Simulation summary

ordered K0.5Li0.5Ba0.5Ca0.5H3 (F-43m, cubic) / r2SCAN / average volume per atom: 15.0 Å³ per atom
Na8(O2)(OH)6 (P-1, triclinic) / r2SCAN+rVV10 / average volume per atom: 10.5 Å³ per atom
Nb3V9Au6C8 (P31m, trigonal) / r2SCAN / average volume per atom: 12.5 Å³ per atom
Ta7Tl2C6 (P-3m1, trigonal) / r2SCAN / average volume per atom: 13.4 Å³ per atom